TiGaB (#187) was studied in r2SCAN (remark: without LO-TO splitting), where its highest zone-center phonon equals 639 cm⁻¹.
Rh2CuPb (Fm-3m) was studied in r2SCAN, where its lowest optical phonon at the zone centre (negative if imaginary) equals 148.5 cm⁻¹.
ZrVP (#139) was studied in r2SCAN, where its lowest optical phonon at the zone centre (negative if imaginary) equals 147.6 cm⁻¹.
LiBa4CuC2O10 (#121) (uniaxially strained by -0.75% along [100]) was studied in M06-2X, where its calculated band gap equals 6.18 eV.
Within optB88-vdW, LaAuZn2Ga (#44) (remark: doubtful: it includes the strain energy of another functional's geometry) is found to have a formation energy of -0.51 eV per atom.
Within PET-OMAD-S (machine-learned potential), Cu3Al2GaS6 (C2/m) is found to have a formation energy of -0.61 eV per atom.
Sc2InAl2N5 (#12) was studied in SCAN+rVV10, where its formation energy equals -1.40 eV per atom.
Within HSE06+D3(BJ), HfSn2Se6 (#148) (uniaxially strained by +3.6% along [11-20]) is found to have a calculated band gap of 0.44 eV.